Task: estimate the harmonic transition-state theory on r2SCAN+rVV10//rev-vdW-DF2 result for the reaction Al(C2H5)(Cp)* → Al(C2H5)* + (Cp)* on Al-terminated NiAl(100) (remark: the same calculation in rev-vdW-DF2 missed its lab check on barriers).
Answer: log10(k_rev/s⁻¹) at 300 °C, per site at unit coverages -1.1

Q: What does PBEsol on r2SCAN geometries give for substitutional copper on an titanium site in a-Ti42C17N41 (site average) (remark: not checked against measurements; a learned potential made the glass; some hops differ from the host atom's; only 2 sites gave a value; sites were chosen for an easy hop of the host's atom)?
A: The vacancy binding energy, E_b, with a neighbouring Ti vacancy (positive if attractive) is 0.17 eV.

Task: estimate the HSE06 result for P on S's site in free-standing monolayer WS2 (2H) under 2% biaxial compression.
Answer: charge state with the lowest formation energy at midgap E_F -1 e, most positive thermodynamically stable charge 0.00 e and lower end of the range of stable charges -1 e

Task: estimate the PBEsol on rescaled r2SCAN geometries result for interstitial Ar (Ar_i) diffusion in zirconium disilicide (ZrSi2) (Cmcm) (stable configuration: substitutional Ar on the Si sublattice plus the ejected Si atom) (remark: not checked against measurements; the small cell strains the saddle, raising its energy; reaching this path from the most stable site may cost more).
Answer: diffusion barrier along [100] without ZPE correction 0.78 eV and migration energy E_m along [100] including r2SCAN ZPE 0.76 eV

Task: estimate the rev-vdW-DF2 result for RuCpEt(CO)2 adsorbed on bare Cu(111) (adsorbed as the whole molecule, 1.14 per square nanometre) (remark: the same calculation in r2SCAN+rVV10 missed its lab check).
Answer: energy of adsorption, negative when adsorption is favorable -0.47 eV

Task: estimate the optB88-vdW//rev-vdW-DF2 result for a TiI4 adsorbate on Al-terminated Al3Ti(110) bearing 17.1 H atoms nm⁻² (simulation cell of 1.4 nm² in the surface plane) (remark: the same calculation in rev-vdW-DF2 missed its lab check on clean surfaces; the surface itself rearranges; the layer rearranges into a higher form than its reference, and a lower one may exist; an adsorbed state may be short-lived; it may split as it lands; the search may have missed a lower arrangement of the layer).
Answer: E_ad (negative = bound) -1.61 eV and adsorption energy relative to that on the clean surface (positive = destabilized) 0.80 eV

Task: estimate the r2SCAN molecular dynamics result for the N primary knock-on atom (PKA) in disilicon dinitride oxide (Si2N2O) (sinoite phase, lattice parameters c < b < a, knock-on atom bound to 3 Si, supercell of 200 atoms at 0 K, launched with 20.6 eV in the [-0.82 0.89 1] direction, 38° from head-on toward a bonded neighbour, O atom 2.5 Å ahead and 1.0 Å off the launch line, single run).
Answer: instantaneous KE of the primary recoil (t = 25.89 fs) 2.65 eV, instantaneous KE of the primary recoil (t = 38.94 fs) 1.54 eV, instantaneous KE of the primary recoil (t = 60.3 fs) 0.47 eV, instantaneous KE of the primary recoil (t = 87.99 fs) 0.38 eV, instantaneous KE of the primary recoil (t = 130.09 fs) 0.05 eV and instantaneous KE of the primary recoil (t = 196.18 fs) 0.04 eV

Task: estimate the ωB97M-V/SMD//B3LYP-D4 result for HF2⁻ attack on a HfF3-OHf(OH)3 cluster representing HfO2 with Hf–O bond rupture in aqueous medium (plus 3 explicit H2O, etchant conc. 1 M, route beginning with attachment of the incoming group to the metal) (remark: this method missed its lab check; includes the metal's uptake of water; the metal may hold too few waters; forms with a further bridge, which can be much lower, were left out).
Answer: G_rel of the reactant complex (RC) at 25 °C, with the infinitely separated reactants set to zero -105.9 kJ mol⁻¹, Gibbs energy of activation for TS1 measured from the separated reactants (Hf-F formation and H transfer, 25 °C) -86.0 kJ mol⁻¹, relative free energy ΔG of IM1 at 25 °C (bond still intact, new ligand other than water at the metal centre, separated reactants taken as zero) -185.5 kJ mol⁻¹, Gibbs free energy of TS2 (Hf–F bond formation with H transfer) relative to the separated reactants at 25 °C -144.2 kJ mol⁻¹, Gibbs free energy change at 25 °C from the separated reactants to the second intermediate, with the bond intact and a new non-water ligand on the metal center -213.0 kJ mol⁻¹ and ΔG(TS3, Hf–O cleavage) vs. separated reactants at 25 °C -156.7 kJ mol⁻¹

Q: What does transition-state theory on HSE06-D3(BJ)//r2SCAN+rVV10 give for the reaction CH3* + H* → CH4(g) (recombinative desorption) at two bonded surface atoms (Al-CH3 and As-H) on otherwise bare AlAs(110) surface (periodic cell with a 1.36 nm² cross section) (remark: r2SCAN+rVV10 missed its lab check on barriers; a higher saddle may lie on the way)?
A: The log₁₀ k at 400 °C (barrier crossing, k in s⁻¹) is 2.3, the log₁₀ k at 550 °C (barrier crossing, k in s⁻¹) is 4.2 and the log₁₀ k at 700 °C (barrier crossing, k in s⁻¹) is 5.5.

Q: What does transition-state theory on HSE06-D3(BJ)//r2SCAN+rVV10 with a CCSD(T) cluster correction give for the etch step (*CH2)SiF3 + HF(g) → *CH3 + SiF4(g) (HF breaking the last Si-C back bond) on α-cristobalite SiO2(101) with 4.9 single silanols per nm² (1.63 nm² cell) (remark: r2SCAN+rVV10 missed its lab check on barriers)?
A: The log10 reaction rate (s⁻¹ per free site, from gas, 1 Torr, 25 °C) is -24.0, the log10 reaction rate (s⁻¹ per free site, from gas, 1 Torr, 250 °C) is -12.8, the log10 reaction rate (s⁻¹ per free site, from gas, 1 Torr, 600 °C) is -6.7, the common logarithm of the rate coefficient in s⁻¹ for crossing the barrier from the adsorbed state at 25 °C is -23.0, the common logarithm of the rate coefficient in s⁻¹ for crossing the barrier from the adsorbed state at 250 °C is -8.0 and the common logarithm of the rate coefficient in s⁻¹ for crossing the barrier from the adsorbed state at 600 °C is 0.0.

Q: What does r2SCAN+rVV10//rev-vdW-DF2 give for the reaction TiCl4* → TiCl3* + Cl* on Al-terminated γ-TiAl(110) precovered with 3.7 CH3CH(CH2)CH3 per nm² (simulation cell of 1.37 nm² in the surface plane) (remark: the same calculation in rev-vdW-DF2 missed its lab check on clean surfaces' barriers; the barrier may be too high, as the path starts above the reactants' lowest state; the surface itself rearranges; the layer rearranges into a higher form than its reference, and a lower one may exist; may include a further rebuilding of the surface; the slab's lower magnetic state isn't used)?
A: The ΔE_a,app (covered − clean), with gas-phase reference states is 1.63 eV.

Task: estimate the LAK ΔSCF on r2SCAN geometries result for a Ga atom (neighbours O at 1.76, 1.82, 1.85 and 1.88 Å; nearest metal Ga at 3.05 Å; 2.88 Å from the defect) at an O vacancy (charge +2; the missing O was bonded to 2 Ga; nearest metals Ga at 2.7 Å, Ga at 2.7 Å, Ga at 2.9 Å, Ga at 2.9 Å and Ga at 3.4 Å) in amorphous In-Ga-O with In:Ga = 1:5 (remark: not checked against measurements; a learned potential made the glass; includes a lasting rearrangement of the glass; without the cell's charged background, about 0.2 eV higher per unit of positive charge).
Answer: Ga 2p core-level binding energy shift relative to the Ga average in the defect-free film -0.51 eV